A Mn-on-Al substitution in Al7ScN8 in Cm (an ordered alloy, on the 2a site with 4 N neighbours at a mean 1.91 Å) was studied in r2SCAN meta-GGA, where its nearest-neighbor Mn-N distance (charge state +2) equals 1.78 Å, its Mn dopant offset from the lattice site at q = +2 equals 0.02 Å, its nearest-neighbor Mn-N distance (charge state +1) equals 1.86 Å, its Mn dopant offset from the lattice site at q = +1 equals 0.07 Å, its nearest-neighbor Mn-N distance (charge state 0) equals 1.97 Å and its Mn dopant offset from the lattice site at q = 0 equals 0.07 Å.